DFT results

[r²SCAN] LiBC₄O₈ [Pnma, orthorhombic]: average Bader charge of Li = 0.92 e, average Bader charge of B = 2.42 e, average Bader charge of C = 1.75 e, average Bader charge of O = -1.29 e
[r²SCAN] intermetallic ZrNiPt₆ [C2/m, monoclinic]: average Bader charge of Zr = 1.93 e, average Bader charge of Ni = 0.52 e, average Bader charge of Pt = -0.41 e
[r²SCAN] magnesium rhodium selenide (MgRh₄Se₈) [F-43m, cubic]: average Bader charge of Mg = 1.62 e, average Bader charge of Rh = 0.36 e, average Bader charge of Se = -0.38 e
[r²SCAN] ordered Hf₀.₅Zr₀.₅Fe [Fm-3m, cubic]: average Bader charge of Hf = 1.21 e, average Bader charge of Zr = 1.28 e, average Bader charge of Fe = -1.25 e
[r²SCAN] intermetallic Zr₈MnGa₂ [Immm, orthorhombic]: average Bader charge of Zr = 0.62 e, average Bader charge of Mn = -1.74 e, average Bader charge of Ga = -1.59 e
[r²SCAN+rVV10] titanic sulfate (Ti(SO₄)₂) [C2/m, monoclinic]: average Bader charge of Ti = 2.41 e, average Bader charge of S = 4.03 e, average Bader charge of O = -1.31 e
[r²SCAN] intermetallic V₃Ru₂Ga₂ [R-3m, rhombohedral]: average Bader charge of V = 0.76 e, average Bader charge of Ru = -1.07 e, average Bader charge of Ga = -0.06 e
[r²SCAN] SrTa2Nb2O6 [P4/mmm]: average Bader charge of Sr = 1.67 e, average Bader charge of Ta = 2.02 e, average Bader charge of Nb = 1.18 e, average Bader charge of O = -1.35 e
[r²SCAN] yttrium platinum germanide (Y₂Pt₆Ge) [C2/m, monoclinic]: average Bader charge of Y = 1.86 e, average Bader charge of Pt = -0.73 e, average Bader charge of Ge = 0.66 e
[r²SCAN] Sc2Cu2In [P4/mbm]: average Bader charge of Sc = 1.53 e, average Bader charge of Cu = -1.20 e, average Bader charge of In = -0.66 e
[r²SCAN] ordered Hf₀.₇₅Zr₀.₂₅Co [R-3m, rhombohedral]: average Bader charge of Hf = 1.36 e, average Bader charge of Zr = 1.39 e, average Bader charge of Co = -1.37 e
[r²SCAN] potassium sodium indium oxide (K₃Na₂InO₄) [P2₁/c, monoclinic]: average Bader charge of K = 0.80 e, average Bader charge of Na = 0.84 e, average Bader charge of In = 1.65 e, average Bader charge of O = -1.43 e
[r²SCAN+rVV10] RbHgSbCl6 [P312]: average Bader charge of Rb = 0.88 e, average Bader charge of Hg = 0.98 e, average Bader charge of Sb = 1.71 e, average Bader charge of Cl = -0.59 e
[r²SCAN] Ti2CoPt9 [P4/mmm]: average Bader charge of Ti = 1.70 e, average Bader charge of Co = 0.77 e, average Bader charge of Pt = -0.46 e
[r²SCAN] intermetallic Ca₂Cu₂In [C2/c, monoclinic]: average Bader charge of Ca = 1.33 e, average Bader charge of Cu = -0.87 e, average Bader charge of In = -0.93 e
[r²SCAN] intermetallic NiAuZn [P2₁/m, monoclinic]: average Bader charge of Ni = 0.06 e, average Bader charge of Au = -0.56 e, average Bader charge of Zn = 0.51 e
[r²SCAN] Ca₃Ge₃Si [C2/m, monoclinic]: average Bader charge of Ca = 1.34 e, average Bader charge of Ge = -1.15 e, average Bader charge of Si = -0.56 e
[r²SCAN] Y5Pt2Bi [I4/mcm]: average Bader charge of Y = 1.48 e, average Bader charge of Pt = -2.57 e, average Bader charge of Bi = -2.09 e
[r²SCAN+U+rVV10] rubidium lithium iron chloride (RbLiFe₂Cl₈) [C2/m, monoclinic]: average Bader charge of Rb = 0.90 e, average Bader charge of Li = 0.92 e, average Bader charge of Fe = 1.62 e, average Bader charge of Cl = -0.63 e
[r²SCAN+rVV10] thallium strontium indium chloride (Tl₂SrInCl₅) [Cmc2₁, orthorhombic]: average Bader charge of Tl = 0.73 e, average Bader charge of Sr = 1.62 e, average Bader charge of In = 0.77 e, average Bader charge of Cl = -0.77 e
[r²SCAN+rVV10] C16H12N2NiO5 [P-1]: average Bader charge of N = -1.33 e, average Bader charge of H = 0.19 e, average Bader charge of Ni = 1.31 e, average Bader charge of C = 0.33 e, average Bader charge of O = -1.25 e
[r²SCAN] IrTeSe₂ [P1, triclinic]: average Bader charge of Ir = -0.01 e, average Bader charge of Te = 0.36 e, average Bader charge of Se = -0.18 e
[r²SCAN+rVV10] rubidium lithium lutetium antimonide (Rb₂LiLuSb₂) [Ibam, orthorhombic]: average Bader charge of Rb = 0.73 e, average Bader charge of Li = 0.87 e, average Bader charge of Lu = 1.56 e, average Bader charge of Sb = -1.95 e
[r²SCAN] bismuth vanadium oxide (Bi₄V₂O₁₁) [P2₁/c, monoclinic]: average Bader charge of Bi = 2.01 e, average Bader charge of V = 2.26 e, average Bader charge of O = -1.14 e
[r²SCAN+U] double perovskite Ca₂FeOsO₆: average Bader charge of Ca = 1.61 e, average Bader charge of Fe = 1.91 e, average Bader charge of Os = 2.34 e, average Bader charge of O = -1.24 e
[r²SCAN] intermetallic La₃Ag₂Ga [P-3m1, trigonal]: average Bader charge of La = 1.28 e, average Bader charge of Ag = -1.20 e, average Bader charge of Ga = -1.44 e
[r²SCAN+rVV10] K3Bi2ScSe6 [C2/m]: average Bader charge of K = 0.79 e, average Bader charge of Bi = 1.20 e, average Bader charge of Sc = 1.83 e, average Bader charge of Se = -1.10 e
[r²SCAN] intermetallic Zr₅Ru₆Sn [Immm, orthorhombic]: average Bader charge of Zr = 1.59 e, average Bader charge of Ru = -1.36 e, average Bader charge of Sn = 0.21 e
[r²SCAN] calcium ruthenium arsenide (CaRu₄As₁₂) [Im-3, cubic]: average Bader charge of Ca = 1.48 e, average Bader charge of Ru = -0.07 e, average Bader charge of As = -0.10 e
[r²SCAN] intermetallic YZr₂Zn₂ [Cmcm, orthorhombic]: average Bader charge of Y = 1.38 e, average Bader charge of Zr = 0.53 e, average Bader charge of Zn = -1.22 e
[r²SCAN] sodium niobium selenide (Na₂NbSe₃) [P-1, triclinic]: average Bader charge of Na = 0.85 e, average Bader charge of Nb = 1.65 e, average Bader charge of Se = -1.12 e
[r²SCAN] intermetallic V₂IrPt₅ [Amm2, orthorhombic]: average Bader charge of V = 1.43 e, average Bader charge of Ir = -0.39 e, average Bader charge of Pt = -0.49 e